According to r²SCAN, K$_3$Si(NO$_3$)F$_6$ in P6$_3$/mmc has a one-dimensional rms displacement of K atoms at 0 K of 0.064 Å, a one-dimensional rms displacement of Si atoms at 0 K of 0.049 Å, a one-dimensional rms displacement of N atoms at 0 K of 0.060 Å, a one-dimensional rms displacement of O atoms at 0 K of 0.073 Å and a one-dimensional rms displacement of F atoms at 0 K of 0.072 Å.
According to r2SCAN+rVV10, MgCdTeSe in R3m has a one-dimensional rms displacement of Mg atoms at 0 K of 0.063 Å, a one-dimensional rms displacement of Cd atoms at 0 K of 0.048 Å, a one-dimensional rms displacement of Te atoms at 0 K of 0.043 Å and a one-dimensional rms displacement of Se atoms at 0 K of 0.047 Å.
At the r²SCAN level, Tb$_2$Te$_4$O$_{11}$ in C2/c shows a one-dimensional rms displacement of Tb atoms at 0 K of 0.032 Å, a one-dimensional rms displacement of Te atoms at 0 K of 0.034 Å and a one-dimensional rms displacement of O atoms at 0 K of 0.060 Å.
According to r²SCAN, LuY$_{15}$O$_{24}$ in C2 has a one-dimensional rms displacement of Lu atoms at 0 K of 0.029 Å, a one-dimensional rms displacement of Y atoms at 0 K of 0.034 Å and a one-dimensional rms displacement of O atoms at 0 K of 0.054 Å.
According to r²SCAN, Mg$_2$Pt in I4/mcm has a one-dimensional rms displacement of Mg atoms at 0 K of 0.059 Å and a one-dimensional rms displacement of Pt atoms at 0 K of 0.032 Å.
At the r²SCAN level, half-Heusler ZrRhSb shows a one-dimensional rms displacement of Zr atoms at 0 K of 0.034 Å, a one-dimensional rms displacement of Rh atoms at 0 K of 0.033 Å and a one-dimensional rms displacement of Sb atoms at 0 K of 0.032 Å.
At the r²SCAN level, weberite-type Y$_3$TaO$_7$ in C222$_1$ shows a one-dimensional rms displacement of Y atoms at 0 K of 0.036 Å, a one-dimensional rms displacement of Ta atoms at 0 K of 0.027 Å and a one-dimensional rms displacement of O atoms at 0 K of 0.057 Å.
According to r2SCAN+rVV10, TiAt$_2$ in P$\bar{3}$m1 has a one-dimensional rms displacement of Ti atoms at 0 K of 0.053 Å and a one-dimensional rms displacement of At atoms at 0 K of 0.039 Å.
At the r²SCAN level, rock-salt CaO in Fm-3m shows a one-dimensional rms displacement of Ca atoms at 0 K of 0.044 Å and a one-dimensional rms displacement of O atoms at 0 K of 0.057 Å.
At the r2SCAN+U level, LiNiO$_2$ in C2/m shows a one-dimensional rms displacement of Li atoms at 0 K of 0.087 Å, a one-dimensional rms displacement of Ni atoms at 0 K of 0.035 Å and a one-dimensional rms displacement of O atoms at 0 K of 0.053 Å.
According to r²SCAN, CdZn$_7$Se$_8$ in F$\bar{4}$3m has a one-dimensional rms displacement of Cd atoms at 0 K of 0.045 Å, a one-dimensional rms displacement of Zn atoms at 0 K of 0.049 Å and a one-dimensional rms displacement of Se atoms at 0 K of 0.042 Å.
According to r²SCAN, CaAgScF$_6$ in P4$_2$nm has a one-dimensional rms displacement of Ag atoms at 0 K of 0.051 Å, a one-dimensional rms displacement of Ca atoms at 0 K of 0.051 Å, a one-dimensional rms displacement of Sc atoms at 0 K of 0.046 Å and a one-dimensional rms displacement of F atoms at 0 K of 0.073 Å.
According to r²SCAN, Pt3Ga7 in Im-3m has a one-dimensional rms displacement of Pt atoms at 0 K of 0.030 Å and a one-dimensional rms displacement of Ga atoms at 0 K of 0.045 Å.
According to r2SCAN+U, SrNi$_2$(PO$_4$)$_2$ in P$\bar{1}$ has a one-dimensional rms displacement of Sr atoms at 0 K of 0.041 Å, a one-dimensional rms displacement of Ni atoms at 0 K of 0.042 Å, a one-dimensional rms displacement of P atoms at 0 K of 0.039 Å and a one-dimensional rms displacement of O atoms at 0 K of 0.056 Å.
According to r2SCAN+rVV10, Ba$_2$ZnAs$_2$ in Cmc2$_1$ has a one-dimensional rms displacement of Ba atoms at 0 K of 0.041 Å, a one-dimensional rms displacement of Zn atoms at 0 K of 0.050 Å and a one-dimensional rms displacement of As atoms at 0 K of 0.045 Å.
According to r²SCAN, orthorhombic As$_2$O$_5$ has a one-dimensional rms displacement of As atoms at 0 K of 0.033 Å and a one-dimensional rms displacement of O atoms at 0 K of 0.056 Å.
According to r²SCAN, BiRuTe in P2$_1$/c has a one-dimensional rms displacement of Bi atoms at 0 K of 0.030 Å, a one-dimensional rms displacement of Ru atoms at 0 K of 0.032 Å and a one-dimensional rms displacement of Te atoms at 0 K of 0.032 Å.
At the r²SCAN level, ScAl$_2$CON in R$\bar{3}$m shows a one-dimensional rms displacement of Sc atoms at 0 K of 0.042 Å, a one-dimensional rms displacement of Al atoms at 0 K of 0.043 Å, a one-dimensional rms displacement of C atoms at 0 K of 0.052 Å, a one-dimensional rms displacement of O atoms at 0 K of 0.051 Å and a one-dimensional rms displacement of N atoms at 0 K of 0.049 Å.
At the r²SCAN level, L12 MnZn3 in Pm-3m shows a one-dimensional rms displacement of Mn atoms at 0 K of 0.043 Å and a one-dimensional rms displacement of Zn atoms at 0 K of 0.044 Å.
According to r²SCAN, SrSn$_4$ in Cmcm has a one-dimensional rms displacement of Sr atoms at 0 K of 0.047 Å and a one-dimensional rms displacement of Sn atoms at 0 K of 0.047 Å.
At the r²SCAN level, Cr$_3$SnN in P$\bar{4}$m2 shows a one-dimensional rms displacement of Cr atoms at 0 K of 0.045 Å, a one-dimensional rms displacement of Sn atoms at 0 K of 0.037 Å and a one-dimensional rms displacement of N atoms at 0 K of 0.053 Å.
According to r2SCAN+rVV10, Mg$_4$TeSe$_2$S in P$\bar{4}$m2 has a one-dimensional rms displacement of Mg atoms at 0 K of 0.061 Å, a one-dimensional rms displacement of Te atoms at 0 K of 0.044 Å, a one-dimensional rms displacement of Se atoms at 0 K of 0.047 Å and a one-dimensional rms displacement of S atoms at 0 K of 0.055 Å.
According to r2SCAN+U, InCrSbO$_6$ in P4$_2$nm has a one-dimensional rms displacement of In atoms at 0 K of 0.032 Å, a one-dimensional rms displacement of Cr atoms at 0 K of 0.035 Å, a one-dimensional rms displacement of Sb atoms at 0 K of 0.029 Å and a one-dimensional rms displacement of O atoms at 0 K of 0.054 Å.
At the r²SCAN level, CoSn in P6/mmm shows a one-dimensional rms displacement of Co atoms at 0 K of 0.042 Å and a one-dimensional rms displacement of Sn atoms at 0 K of 0.036 Å.